Crystal & Space group & System & Theory & Remark & Surface energy per unit area [J m⁻²] \\
\hline
ScCu2Si & Cmcm & (001) surface, 6.3 Å film & WC & doubtful: it includes the strain energy of another functional's geometry & 2.14 \\
TiRuFeGe(110) surface & F-43m, #216 & 4.2 Å slab & DFT (LDA) & doubtful: it includes the strain energy of another functional's geometry & 2.51 \\
scheelite-type CaMoO4 & I41/a & (001) surface, 5.7 Å film & DFT-PBEsol & - & 0.44 \\
UPt3 & P63/mmc & (0001) surface, 9.9 Å film & DFT-PBEsol & - & 1.50 \\
Ti2VO6(100) surface & Pnnm, #58 & 9.3 Å slab & DFT-r2SCAN & - & 0.98 \\
ZrMnGe(001) surface & I4/mmm, #139 & 13.5 Å slab & r2SCAN+rVV10 & - & 1.86 \\
Sb2O3 & Pccn & (001) surface, 10.8 Å film & DFT-r2SCAN & - & 0.82 \\
Ti4FeNi(010) surface & Cmmm, #65 & 14.3 Å slab & DFT-HSE06 & doubtful: it includes the strain energy of another functional's geometry & 1.61 \\
Pd2Ni3 & R-3m & (10-11) surface, 9.0 Å film & DFT-r2SCAN & - & 1.81 \\
SrGaBi(100) surface & Pnma, #62 & 12.5 Å slab & vdW-DF3-opt1 & doubtful: it includes the strain energy of another functional's geometry & 0.77 \\
Mg2AgInSe4(010) surface & Cm, #8 & 4.3 Å slab & PET-OMAD-S (machine-learned potential) & - & 0.34 \\
Fe2CoNi(11-20) surface & R3m, #160 & 7.4 Å slab & DFT-r2SCAN & doubtful: the cells may differ in a second way, such as a distortion that only some of them made, so their differences needn't come from the stated change & 2.31 \\
InB3N4(11-20) surface & P3m1, #156 & 5.5 Å slab & r2SCAN+SOC & doubtful: it includes the strain energy of another functional's geometry & -2.01 \\
Hf5Zr2N2(010) surface & C2/m, #12 & 8.8 Å slab & r2SCAN+SOC & doubtful: it includes the strain energy of another functional's geometry & 1.71 \\
UB12(001) surface & Fm-3m, #225 & 11.1 Å slab & MS-PBEl & doubtful: it includes the strain energy of another functional's geometry & 4.19 \\
Pb2SnSSe2(11-20) surface & P-3m1, #164 & 4.2 Å slab & DFT-r2SCAN & - & 0.18 \\
ReO3-type CaZrF6(110) surface & - & 12.0 Å slab & DFT (LDA) & doubtful: it includes the strain energy of another functional's geometry & 0.62 \\
PrCrO4 & I41/amd & (110) surface, 5.1 Å film & DFT-r2SCAN & - & 0.70 \\
Hf2Nb3TiC6(100) surface & C2/m, #12 & 14.3 Å slab & DFT-r2SCAN & - & 3.55 \\
Ca3Ag2(100) surface & P4/mbm, #127 & 12.0 Å slab & PET-OMAD-S (machine-learned potential) & - & 0.66 \\
SrAg2Zn(11-20) surface & R-3m, #166 & 9.1 Å slab & DFT-r2SCAN & - & 0.77 \\
YAgSn(10-10) surface & P63mc, #186 & 4.0 Å slab & DFT-r2SCAN & - & 1.22 \\
InGaTe2(101) surface & I4/mcm, #140 & 7.8 Å slab & DFT-PBEsol & - & 0.41 \\
AgAuPdSn(110) surface & F-43m, #216 & 9.2 Å slab & DFT-PBEsol & doubtful: the cells may differ in a second way, such as a distortion that only some of them made, so their differences needn't come from the stated change & 0.84 \\
PuOCl(100) surface & P4/nmm, #129 & 7.9 Å slab & DFT-r2SCAN & doubtful: it includes the strain energy of another functional's geometry & 0.69 \\
Hf2CrN3 & Immm & (001) surface, 4.6 Å film & PET-OMat-S (machine-learned potential) & - & 2.57 \\
Ba4PtAg2(110) surface & C2/m, #12 & 13.5 Å slab & DFT-PBEsol & - & 0.57 \\
MgHg2ZnTe4(11-20) surface & R3m, #160 & 6.8 Å slab & DFT-HSE06 & - & 0.22 \\
IrPt8(001) surface & I4/mmm, #139 & 3.9 Å slab & PET-MAD-S 1.6 (machine-learned potential) & - & 2.12 \\
Zr4CN3 & P-3m1 & (11-20) surface, 8.0 Å film & PET-OMat-S (machine-learned potential) & - & 2.16 \\
V5Cr4(110) surface & I4/mmm, #139 & 6.1 Å slab & DFT-HSE06 & doubtful: it includes the strain energy of another functional's geometry & 3.21 \\
BaLaS2F(100) surface & P4/nmm, #129 & 8.3 Å slab & r2SCAN+SOC & - & 0.71 \\